{"compound": "Na₂ZnO₂", "space_group": "R-3m, No. 166", "system": "on the lattice of Na2NiO2", "method": "PBEsol", "density of states within about 0.2 eV of the Fermi level [states/eV per atom]": 0.596}